| Crystal | Space group | System | Theory | Remark | Result |
|---|---|---|---|---|---|
| α-alumina | R-3c, #167 | carbon–yttrium defect pair (C_Al–Y_Al), charge +2, spin 1/2, about C1 symmetry, nucleus: O with 4 Al at 1.88 to 2.05 Å, 2.34 Å from the atom with the most spin | r2SCAN on HSE06 geometries | - | oxygen-17 quadrupole coupling constant (QCC) -1.85 MHz; atomic spin population (Voronoi partitioning) 0.228 electrons |
| monoclinic hafnium oxide | - | tantalum–yttrium defect pair (Ta_Hf–Y_Hf), charge -1, spin 1/2, about C1 symmetry, nucleus: O with 3 Hf at 2.11 to 2.28 Å and 1 Ta at 2.21 Å, 2.21 Å from the atom with the most spin | HSE06 | the sign means little, as η is near 1 | oxygen-17 quadrupole coupling constant (QCC) -1.13 MHz; nuclear quadrupole coupling asymmetry η 1 |